Calculated properties

Calculations on BaO<sub>5</sub>Sr<sub>2</sub>Ti (P4/mmm) with r²SCAN yield a static dielectric constant of 77.

Calculations on K<sub>2</sub>O<sub>4</sub>Pt<sub>3</sub> (R-3m) with r²SCAN yield a static dielectric constant of 12.

With r²SCAN, we obtain for Th(SO4)2 (P4/nnc) a static dielectric constant of 10.

With r2SCAN+rVV10, we obtain for RbIBr<sub>2</sub> (rubidium dibromoiodide) (P2<sub>1</sub>/m) a static dielectric constant of 9.